NbPt3 (#139), Pd_Pt defect (site 1 of 2), 3.7% Pd doping / hybrid DFT (HSE06) / near-Fermi-level density of states (DOS, window half-width ≈ 0.4 eV): 0.360 states/eV per atom
LuScInF7 (Immm) / DFT (LDA) / heat of formation: -3.71 eV per atom
CaZnSi (#194), V_Ca^{×} defect, 54-atom cell, μi = μi(pure element) / DFT (PBEsol) (remark: doubtful) / defect formation energy: 3.21 eV
Cs2AuAs (#63), V_Cs^{×} defect, 32-atom host supercell / r²SCAN+D3(BJ)-ATM (remark: doubtful: the moment doesn't fit the electron count, so bands are partly filled on this k-mesh) / total magnetic moment per cell: 0.750 μ_B / largest single-site spin moment (m_max): 0.080 μ_B
RhPt3(11-20) surface (#166), 4.1-Å-thick slab / hybrid DFT (HSE06) / E_vac − EF: 5.09 eV
orthorhombic Cu2GeSe3 / DFT (r2SCAN) / near-Fermi-level density of states (DOS, window half-width ≈ 0.4 eV): 0.172 states/eV per atom
Ag5Al2 (#2) / N12 / near-Fermi-level density of states (DOS, window half-width ≈ 0.4 eV): 0.279 states/eV per atom
MgCdCu3Ga (#186) / SevenNet-l3i5 (machine-learned potential) / polycrystalline shear wave velocity: 1.854 km/s / elastic Debye temperature θD: 252.3 K
WNi8(001) surface (#139), 7.1-Å-thick slab / MVS / E_vac − EF: 4.93 eV
In3Ga3As4Sb2 (#25), Sb_Ga^{×} defect (site 3 of 3), 24-atom cell, μi = μi(pure element) / PET-MAD-S 1.6 (machine-learned potential) (remark: doubtful) / defect formation energy: 2.02 eV
In6NSb3As2 (#8) / AM05 / near-Fermi-level density of states (DOS, window half-width ≈ 0.4 eV): 0.138 states/eV per atom
TaNbS4 (#10) / HSE06+D3(BJ) / theoretical E_gap: 0.00 eV
Au13Ag3 (#38), Li_Ag defect (next to 2 Ag and 10 Au), 1-in-6 replacement / DFT (PBEsol) (remark: doubtful) / near-Fermi-level density of states (DOS, window half-width ≈ 0.4 eV): 0.273 states/eV per atom
MgScZnIn(110) surface (#216), 7.2-Å-thick slab / HISS / near-Fermi-level density of states (DOS, window half-width ≈ 0.2 eV): 0.448 states/eV per atom
CuGa4AlTe8 (P-42m), neutral Te interstitial, 28-atom cell / hybrid DFT (HSE06) / theoretical max. energy gap near EF: 0.463 eV / theoretical HOMO-LUMO energy gap ΔEHL: 0.463 eV
Y2PtTe (R3m) / DFT (r2SCAN) / lattice parameter a: 4.191 Å / c-axis lattice parameter: 21.61 Å / crystal density: 7.585 g cm⁻³ / mean nearest-neighbor separation: 2.932 Å / smallest interatomic separation: 2.834 Å